orthorhombic YSc₂GaN₄ [Cmmm], (001) in-plane biaxial strain of -0.8%; r2SCAN; frequency of the lowest Γ-point optical mode (negative values denote imaginary frequencies): 79.10 1/cm
BaSr2NiO4 [C2/c], at 5 GPa; MACE-MPA-0+D3(BJ) (machine-learned potential); frequency of the lowest Γ-point optical mode (negative values denote imaginary frequencies): 58.82 1/cm
CoBiTe [Pmn21]; PBEsol; frequency of the lowest Γ-point optical mode (negative values denote imaginary frequencies): 81.07 1/cm
rhombohedral LiIrSe₂ [R3̄m], (112̄0) in-plane biaxial strain of +3%, no out-of-plane cell relaxation; PBEsol; frequency of the lowest Γ-point optical mode (negative values denote imaginary frequencies): -65.02 1/cm
orthorhombic TaW₃Mo₄ [Pmmm]; PET-OMat-S (machine-learned potential); frequency of the lowest Γ-point optical mode (negative values denote imaginary frequencies): 98.11 1/cm
tetragonal BaSr₂Cd [I4/mmm]; r2SCAN; frequency of the lowest Γ-point optical mode (negative values denote imaginary frequencies): 40.92 1/cm
trigonal Hf₂CN₄ [P3̄m1]; SevenNet-0 (machine-learned potential); frequency of the lowest Γ-point optical mode (negative values denote imaginary frequencies): 91.83 1/cm
Mg4SnTe5 [Immm]; PET-OMAD-S (machine-learned potential); frequency of the lowest Γ-point optical mode (negative values denote imaginary frequencies): 48.84 1/cm
hexagonal Pd₂Si [P6̄2m]; r2SCAN; frequency of the lowest Γ-point optical mode (negative values denote imaginary frequencies): 37.98 1/cm
trigonal Al₂Tl₂SSe₃ [P3m1], (0001) in-plane biaxial strain of -2%; PET-OMat-S (machine-learned potential); frequency of the lowest Γ-point optical mode (negative values denote imaginary frequencies): 27.64 1/cm
orthorhombic CoB [Pnma], (001) in-plane biaxial strain of -0.8%; HSE06; frequency of the lowest Γ-point optical mode (negative values denote imaginary frequencies): 203.4 1/cm
CdCo2P2 [I4/mmm], +0.75% biaxial strain in the (100) plane; HSE06; frequency of the lowest Γ-point optical mode (negative values denote imaginary frequencies): 120.6 1/cm